Calculated properties

| Formula | Space group | System | Functional | Result |
|---|---|---|---|---|
| AlNaTe3 | Pnma, no. 62 | temperature: 300 | r²SCAN+rVV10 | lattice thermal conductivity along c at 300 K by the Boltzmann equation in r2SCAN 0.70 W/(m K) |
| IrSbTe | P213, no. 198 | temperature: 300 | r2SCAN | lattice thermal conductivity along c at 300 K by the Boltzmann equation in r2SCAN 17.75 W/(m K) |
| As2Ge3Si4Zn | I-4m2, no. 119 | temperature: 300 | r2SCAN | lattice thermal conductivity along c at 300 K by the Boltzmann equation in r2SCAN 19.90 W/(m K); rise in the lattice thermal conductivity in r2SCAN at 300 K with one isotope of each element 13.3 % |
| Be4Te5Zn | R3m, no. 160 | temperature: 300 | r²SCAN+rVV10 | lattice thermal conductivity along c at 300 K by the Boltzmann equation in r2SCAN 15.87 W/(m K) |
| AlAsO4 | Cmmm | temperature: 300, grain: 20 | r2SCAN | lattice thermal conductivity along c at 300 K by the Boltzmann equation in r2SCAN 68.36 W/(m K) |
| Al9Bi2CaSb7Te | R3m, no. 160 | temperature: 300 | r2SCAN | lattice thermal conductivity along c at 300 K by the Boltzmann equation in r2SCAN 4.20 W/(m K) |
| BiCoTh | F-43m, no. 216 | temperature: 300 | r2SCAN | lattice thermal conductivity along c at 300 K by the Boltzmann equation in r2SCAN 11.92 W/(m K) |
| BBe18CuS4Se16 | P-42m, no. 111 | temperature: 300 | r2SCAN | lattice thermal conductivity along c at 300 K by the Boltzmann equation in r2SCAN 20.77 W/(m K); rise in the lattice thermal conductivity in r2SCAN at 300 K with one isotope of each element 21.1 % |